DFT results

## ScMgHf (P4/nmm)
DFT (r2SCAN) results
cell volume per atom: 23 Å3/atom

## La₆RhIn₃ (Pnnm)
DFT (r2SCAN) results
cell volume per atom: 31 Å3/atom

## Sr₂HCl₂F (P-4m2)
DFT (r2SCAN) results
cell volume per atom: 20 Å3/atom

## Cu3(TeO3)2Cl2 (C2/m)
r²SCAN+rVV10 results
cell volume per atom: 16 Å3/atom